DFT results

At the PBEsol level, Zr6C3N2 (C2/m) shows a calculated band gap of 0.0 eV.

According to r2SCAN+rVV10, the lead selenide Pb2Se3 (R-3m) has a formation energy of -0.4 eV per atom.

According to PBEsol, the barium aluminum tin oxide BaAl2SnO6 (P4/mmm) has a reflectance at 589 nm of 14.88 %, a refractive index at 589 nm of 2.029, an extinction coefficient at 589 nm of 0.600, a refractive index at 193 nm of 2.309 and an extinction coefficient at 193 nm of 0.851.

According to PBEsol, ordered Hf1.5Ti0.5TaN3 (P3m1) has a formation energy of -1.7 eV per atom.

At the r2SCAN level, the ruthenium vanadium molybdenum nitride RuVMo2N2 (Amm2) shows a formation energy of -0.3 eV per atom.

According to HSEsol, WOS (P4/nmm) has a calculated band gap of 0.0 eV.

At the r2SCANh level, layered perovskite calcium pyroniobate (P21) shows a calculated smallest direct gap of 4.412 eV.

According to PBEsol, the lead tin telluride Pb4Sn3Te7 (R3m) (remark: doubtful: the gap is so narrow that the bands may be inverted) has a mean electron effective mass of 0.11 electron masses.